Calculations on MoTa6 (space group R-3) with PBEsol yield a calculated E_g of 0.00 eV.